DFT results

* Ga$_{2}$O$_{3}$ in the amorphous phase, O atom (bonded to 3 Ga at 1.91 to 2.01 Å), pristine, quenched model 3: r2SCAN (remark: such values missed their lab check; a learned potential made the glass) oxygen-17 quadrupolar coupling C_Q 5.06 MHz, η (EFG) 0.67
* freestanding monolayer β-antimonene with one adsorbed F atom: HSE06 (remark: such sites, shapes and spins missed their lab check) M$_{tot}$ (spin only, q = +1) 0.0 μB, distance from F to the nearest Sb atom, charge state q = +1 1.92 angstrom, F height above the top atomic layer in charge state +1 1.03 angstrom, q$_{Bader}$(F), charge state +1 -0.72 e, M$_{tot}$ (spin only, q = 0) 1 μB, distance from F to the nearest Sb atom, charge state q = 0 1.98 angstrom
* the reaction 1/2 [RhCl(PF3)2]2(g) + 1/2 HCOOH(g) → Rh(s) + 2 PF3(g) + 1/2 CO2(g) + HCl(g): ωB97M-V with measured sublimation enthalpies (remark: this method missed its lab check) ΔH$_{rxn}$(298 K) 0.53 eV
* the reaction CH3CHC(C)O* → CH2CHC(C)O* + H* on Ru(10-15): rev-vdW-DF2 (remark: this method missed its lab check) activation energy from the adsorbed reactant 0.43 eV
* bare Si(100), with buckled dimers (p(2×2)), reaction SiH4 → SiH3* + H*, 1.18 nm² cell: optB88-vdW//r²SCAN+rVV10 (remark: not checked against measurements) energy of the adsorbed products relative to the separated reactants -2.07 eV
* monoclinic indium gallium zinc oxide InGaZnO$_{4}$ [P2/m], point defect V$_\text{Ga}$, ordered cation arrangement, net magnetization 1 μB (q = -2), 0 μB (q = -3): DD-r²SCAN (remark: one charge is never the lowest (negative U); the same atoms are lower as another defect; the carrier changes its orbital on the way; from an extrapolated curve; such barriers missed their lab check, and real ones can be far lower) classical hole-capture energy barrier from the crossing of the configuration-coordinate curves, initial charge -3 0.37 eV
* β-Si$_{3}$N$_{4}$ [P6$_{3}$/m], Mg$_\text{Si}$-V$_\text{N}$ associate, charge 0, spin 1/2, on the N site with 3 Si at a mean 1.73 Å, about Cs symmetry, nucleus: Si with 3 N at 1.69 Å, with the most spin: r²SCAN on HSE06 geometries (remark: this charge is never the stable one) Voronoi spin population of the atom 0.260 electrons
* layered hexagonal (held flat) AlN with Sc on 16.7% of the cation sites, clamped to the wurtzite phase's (0001) plane at +2% biaxial strain, one quasi-random Al40Sc8N48 cell: LDA (remark: not checked against measurements) total energy difference with respect to the wurtzite-phase film 153.2 meV per formula unit
* wurtzite GaN [P63mc], Ge on N's site, charge +1, spin 1, about C3v symmetry, nucleus: N with 4 Ga at 1.92 to 1.97 Å, 3.24 Å from the atom with the most spin, mean of 6 alike: r²SCAN on HSE06 geometries (remark: in a test radical the isotropic part was over 25% off the all-electron value) isotropic ¹⁴N hfcc 7.35 MHz, axial part b of the ¹⁴N hyperfine interaction (A∥ = a$_{iso}$ + 2b) 2.35 MHz
* amorphous 2:2:1 indium-gallium-zinc oxide, O atom (of a hydroxyl; neighbours Ga at 1.88 Å (which has 4 O), In at 2.13 Å (5 O); H at 0.972 Å; 0.97 Å from the defect) at interstitial H (charge -1; as a hydroxyl; nearest metals Ga at 2.3 Å, In at 2.7 Å, Ga at 2.9 Å, In at 2.9 Å and Ga at 2.9 Å): r2SCAN (remark: such values missed their lab check; a learned potential made the glass; metals trap two of the electrons, and in HSE06 such forms are almost never as stable as charge +1; the sign means little, as η is near 1) oxygen-17 quadrupolar coupling C_Q 6.68 MHz, η (EFG) 0.82
* gas-phase reaction MoO2Cl2(SMe2) → MoO2Cl2 + Me2S: PBE0-D3(BJ) (remark: this method missed its lab check) bond dissociation enthalpy at 298 K 59.8 kJ/mol, molar reaction entropy Δ_rS_m at 298 K and 1 bar 162 J/(mol K)
* gaseous BF2(NCMe), name: (acetonitrile)difluoroboron: ωB97M-V//ωB97X-D3(BJ) (remark: not checked against measurements) adiabatic ionisation potential (AIP) 6.37 eV